Simulation summary

DFT-r2SCAN predicts that a Ga atom (bonded to 5 O; to 6 O without the defect; 2.25 Å from the defect) at interstitial H (charge -1; as a hydroxyl; nearest metals Ga at 2.2 Å, Ga at 2.3 Å, Ga at 2.6 Å, Zn at 2.7 Å and Ga at 2.8 Å) in InGaZnO4 (amorphous, quench rate = 270 K/ps) (remark: not checked against measurements; a learned potential made the glass; metals trap two of the electrons, and in HSE06 such forms are almost never as stable as charge +1; includes a lasting rearrangement of the glass; without the cell's charged background, about 0.2 eV higher per unit of positive charge; with the core hole its sign may differ) has an initial-state chemical shift of the Ga 1s binding energy from its mean in the defect-free film of 0.50 eV and a Ga 1s BE shift (initial state only, same atom, defective minus pristine) of 0.64 eV.